When N at the coincidence interface of Mo(001) with TiN(001) (one solute atom per 0.79 nm², matched at 8:9 surface cells, rotated by 45°, TiN strained by -0.7% and -0.7%) is calculated with PBEsol (remark: the same calculation in r2SCAN missed its lab check; an idealized interface, with no sites tried inside the TiN), the change in Griffith work of interfacial separation per solute atom (Rice-Wang, negative if embrittling), solute on the molybdenum fracture surface is -1.57 eV.

We ran RPBE on Sc at the Σ11 (332)[1$\bar{1}$0] STGB in bcc Mo (0.93 nm² per solute atom) (remark: only its sign in r2SCAN was checked against measurements) and found that its solute-induced change in the work of separation per solute atom in the Rice-Wang model, solute staying where cleavage leaves it (negative = embrittling) is -0.33 eV.